compound; system; theory; remark; reactive adsorption energy from the gas (negative if exothermic) [eV]
InMe3 adsorbed on Si(100)-(2×1), with one F on each dimer atom; coverage 0.85 per nm², reacted: split into InC2H6F (with F from the surface, unbound) and CH3 (on Si), 1 In-C bond opened; RPBE-D3//r2SCAN+rVV10; "not checked against measurements; other products may be lower"; -1.24
bare m-ZrO₂(1̄11) with adsorbed WCl₅; coverage 0.75 per nm², reacted: split into WCl4 (on O and Zr) and Cl (on Zr), 1 W-Cl bond opened; RPBE-D3//r2SCAN+rVV10; "not checked against measurements; other products may be lower"; -3.00
ZnEt2 adsorbed on bare wurtzite ZnO(10-10); coverage 0.54 per nm², reacted: split into ZnC2H5 (on O) and C2H5 (on Zn), 1 Zn-C bond opened; r2SCAN+rVV10; "not checked against measurements; other products may be lower"; -1.87
ZrCp(NMe2)3 adsorbed on bare Ir(111); coverage 0.98 per nm², reacted: split into ZrC9H17N2 (on Ir) and C2H6N (on Ir), 1 Zr-N bond opened; vdW-DF2; "the same calculation in r2SCAN+rVV10 missed its lab check; other products may be lower"; -1.52
Zr(NMe2)4 adsorbed on α-quartz SiO2(0001) with 9.7 geminal silanols per nm²; coverage 0.70 per nm², reacted: ZrC8H25N4 (with H from the surface, on O); r2SCAN+rVV10; "this method missed its lab check; other products may be lower"; -2.19
acetylacetone (enol) adsorbed on bare rutile TiO2(110); coverage 0.87 per nm², reacted: split into C5H7O2 (on Ti) and H (on O), 1 O-H bond opened; ωB97M-V//r2SCAN+rVV10; "depends on the slab's thickness; other products may be lower"; -2.44
EtI adsorbed on bare Ru(0001); coverage 0.99 per nm², reacted: split into C2H5 (on Ru) and I (on Ru), 1 I-C bond opened; r2SCAN+rVV10; "this method missed its lab check; other products may be lower"; -3.33
CF adsorbed on bare CoSi2(111), ending in a Si-Co-Si trilayer; coverage 0.91 per nm², reacted: split into C (on Si) and F (on Si), 1 C-F bond opened; r2SCAN+rVV10; "not checked against measurements; other products may be lower"; -6.01